Simulation summary

r²SCAN run on InGaZnO4 (amorphous, low density, 4.75 g/cm³), Ga atom (bonded to 4 O; 3.51 Å from the defect) at an O vacancy (charge 0; the missing O was bonded to 2 Ga and 1 Zn; nearest metals Zn at 1.3 Å, Ga at 1.6 Å, Ga at 1.7 Å, Ga at 3.5 Å and In at 3.8 Å) (remark: such values missed their lab check; a learned potential made the glass; the sign means little, as η is near 1) finished: ⁷¹Ga C_Q = 11.6 MHz, EFG tensor asymmetry = 0.99
HSE06 (partly with r2SCAN force constants) + T-matrix and Boltzmann transport run on 4H-SiC in P63mc, F on the C site, 4H polytype, hexagonal (h) C site, charge -1, F relaxed off the site, no free-carrier scattering, averaged over directions (remark: the same calculation in r2SCAN missed its lab check on dopants that give free carriers; the defect's scattering is probably a little low; rough, as it's largely extrapolated to long waves; from a small supercell, whose images affect the defect strongly) finished: lattice part of the thermal conductivity at 300 K with 1 × 10²¹ defects per cm³ = 67.6 W m-1 K-1
HSE06 on r2SCAN geometries run on In-Zn-O in the amorphous phase (In:Zn at. ratio 1:1), In atom (bonded to 5 O; 3.98 Å from the defect) at interstitial H (charge +1; as a hydroxyl; nearest metals Zn at 2.2 Å, Zn at 2.3 Å, In at 2.4 Å, Zn at 2.8 Å and In at 2.9 Å) (remark: such values missed their lab check, which had only other elements; a learned potential made the glass) finished: quadrupole coupling constant C_Q of ¹¹⁵In = -314 MHz
r²SCAN run on polar Pca2₁ phase of HfO2 with 6.25 cat.% Ce, (001) film at +3% biaxial strain, one quasi-random Hf30Ce2O64 cell (remark: not checked against measurements) finished: lattice constant a = 5.426 Å, lattice constant b = 5.210 Å, c-axis lattice constant = 5.016 Å